Computed values

cubic NpPd₃ was studied in DFT (r2SCAN), where its density of states within about 0.4 eV of the Fermi energy equals 0.739 states/eV per atom and its largest on-site spin moment equals 3.216 μ_B. In experiments on it, the ordered moment is 2 μB (cubic, for Np, sublattice magnetization, constant up to 45 K).

Within GFN1-xTB (tight binding), Nb₃SnS₅Se₃ [P3m1] (under 2 GPa pressure) is found to have a density of states within about 0.4 eV of the Fermi energy of 0.853 states/eV per atom.

HfMo₃Se₂Te₆ [P3m1] (uniaxial strain ε = +1.2% along [0001]) was studied in rev-vdW-DF2, where its density of states within about 0.4 eV of the Fermi energy equals 0.289 states/eV per atom.

HfNb₆C₂N₅ [Imm2] (under 8 GPa pressure) was studied in hybrid DFT (HSE06), where its density of states within about 0.4 eV of the Fermi energy equals 0.332 states/eV per atom.

the Zr-Cd-Pb compound Zr₅CdPb₃ [P6₃/mcm] ((0001)-plane biaxial strain: -0.5%) was studied in DFT (r2SCAN), where its density of states within about 0.4 eV of the Fermi energy equals 0.724 states/eV per atom, its ΔE vs. the undeformed cell equals 0.964 meV atom⁻¹ and its average in-plane stress (tensile positive) equals -1.218 GPa.

barium bismuth nitride (Ba₃Bi₂N₇) [I4/mmm] (same cell size and shape as Ba₃Bi₂O₇) was studied in DFT (r2SCAN), where its density of states within about 0.4 eV of the Fermi energy equals 1.047 states/eV per atom.

Within DFT (r2SCAN), the Ir-Fe-Pd compound Ir₃Fe₃Pd [Cmcm] (under 6 GPa pressure) is found to have a density of states within about 0.4 eV of the Fermi energy of 0.858 states/eV per atom and a largest on-site spin moment of 3.107 μ_B.

In₃N₂Sb [P31m] (uniaxial strain ε = +2% along [0001]) was studied in vdW-DF-C09, where its density of states within about 0.4 eV of the Fermi energy equals 0.228 states/eV per atom.

NbFe₆Ge₄Si₂ [P6/mmm] was studied in DFT (r2SCAN) (remark: doubtful: this method may have relaxed the cell to another structure than the given one), where its density of states within about 0.4 eV of the Fermi energy equals 0.555 states/eV per atom and its largest on-site spin moment equals 2.359 μ_B.

the Fe-Pd-Pt compound Fe₂Pd₃Pt₃ [Fmmm] was studied in hybrid DFT (HSE06), where its density of states within about 0.4 eV of the Fermi energy equals 0.515 states/eV per atom and its largest on-site spin moment equals 3.906 μ_B.

Within r2SCAN+rVV10, the Ni-Pt-Cu compound NiPtCu₁₂ [P1̄] is found to have a density of states within about 0.4 eV of the Fermi energy of 0.404 states/eV per atom.

Ni₂SSe [Cmmm] was studied in rMGGAC (remark: doubtful: the run may have ended in a false, metastable or unconverged electronic or spin state), where its density of states within about 0.4 eV of the Fermi energy equals 0.455 states/eV per atom.

Within OFR2, the Ru-Co-Ir compound Ru₄CoIr₇ [C2] (uniaxial strain ε = -3.6% along [010]) is found to have a density of states within about 0.4 eV of the Fermi energy of 0.982 states/eV per atom.

Within r2SCAN+D3(BJ), NbO2 [P-6m2] is found to have a density of states within about 0.4 eV of the Fermi energy of 0.591 states/eV per atom.

the Fe-Pt-Pd compound Fe₅Pt₆Pd [Cmmm] (AFM, alternating (100) planes) was studied in GAM, where its density of states within about 0.4 eV of the Fermi energy equals 1.409 states/eV per atom and its largest on-site spin moment equals 3.239 μ_B.

niobium tin rhenium selenide (Nb₂SnReSe₈) [Cm] (uniaxial strain ε = +1.5% along [010]) was studied in r2SCAN+rVV10 (remark: doubtful: the average over energy may be far from the value at the Fermi level itself, and can even change the other way), where its density of states within about 0.4 eV of the Fermi energy equals 0.349 states/eV per atom.

cadmium zirconium carbide (CdZr₃C₂) [P6₃/mmc] was studied in DFT (PBEsol), where its density of states within about 0.4 eV of the Fermi energy equals 0.493 states/eV per atom.

iron palladium antimonide (FePd₅Sb) [P4/mmm] (uniaxial strain ε = -0.75% along [110]) was studied in hybrid DFT (HSE06), where its density of states within about 0.4 eV of the Fermi energy equals 0.202 states/eV per atom and its largest on-site spin moment equals 3.938 μ_B.

CaLaY2Te4 [Imma] (Imma order with 46% unlike pairs) was studied in DFT (r2SCAN), where its density of states within about 0.4 eV of the Fermi energy equals 0.526 states/eV per atom and its configurational energy (P2/m ordering taken as zero) equals 0.002 meV atom⁻¹.

scandium bismuth ruthenium oxide (ScBi₃Ru₂O₉) [C2/m] (under 15 GPa pressure) was studied in hybrid DFT (HSE06), where its density of states within about 0.4 eV of the Fermi energy equals 0.077 states/eV per atom, its spin polarization near the Fermi level equals -68.34 % and its largest on-site spin moment equals 0.693 μ_B.

In₅GaAs₂Sb₄ [Pm] (uniaxial strain ε = +0.5% along [010]) was studied in hybrid DFT (HSE06) (remark: doubtful), where its density of states within about 0.4 eV of the Fermi energy equals 0.404 states/eV per atom.

Within DFT (PBEsol), the Pd-Ni compound Pd₃Ni₄ [Imm2] (FM state) is found to have a density of states within about 0.4 eV of the Fermi energy of 1.481 states/eV per atom, a spin polarization near the Fermi level of -59.36 % and a largest on-site spin moment of 0.798 μ_B.

strontium lanthanum copper germanide (SrLaCu₂Ge₁₂) [I4/mmm] was studied in DFT (PBEsol), where its density of states within about 0.4 eV of the Fermi energy equals 0.448 states/eV per atom.

Within DFT (r2SCAN), Ag8CuSb3 [P3m1] (remark: doubtful) is found to have a density of states within about 0.4 eV of the Fermi energy of 0.344 states/eV per atom.

Within rMS-RPBEl, hafnium tantalum niobium boride (HfTaNb₄B₈) [C2/m] is found to have a density of states within about 0.4 eV of the Fermi energy of 0.247 states/eV per atom.

BiSb₃S₃ [R3̄m] was studied in DFT (LDA), where its density of states within about 0.4 eV of the Fermi energy equals 0.100 states/eV per atom.

strontium zinc bismuth oxide (Sr₃ZnBi₂O₉) [P3̄m1] was studied in DFT (r2SCAN), where its density of states within about 0.4 eV of the Fermi energy equals 0.211 states/eV per atom.

Within DFT (r2SCAN), Ru₅Pt₂Si₂Ge₂ [P3m1] is found to have a density of states within about 0.4 eV of the Fermi energy of 0.715 states/eV per atom.

Within DFT (r2SCAN), GaB₅P₆ [P3m1] ((101̄0) biaxial strain, ε∥ = +3%, ε⊥ = 0) is found to have a density of states within about 0.4 eV of the Fermi energy of 0.059 states/eV per atom, a ΔE vs. the undeformed cell of 26.36 meV atom⁻¹ and an average in-plane stress (tensile positive) of 10.51 GPa.

Within vdW-DF-C09, calcium arsenide (CaAs) [P6̄2m] (uniaxial strain ε = +1% along [0001]) is found to have a density of states within about 0.4 eV of the Fermi energy of 0.133 states/eV per atom.

Within v2-sregTM, Ca3FeRuO8 [R3m] is found to have a density of states within about 0.4 eV of the Fermi energy of 0.350 states/eV per atom, a spin polarization near the Fermi level of 2.60 % and a largest on-site spin moment of 2.955 μ_B.

Within DFT (PBEsol), magnesium cobalt oxide (Mg₃CoO₆) [R3̄] (remark: doubtful: the cells may be in different spin or electronic states, so their differences needn't come from the stated change) is found to have a density of states within about 0.4 eV of the Fermi energy of 0.606 states/eV per atom.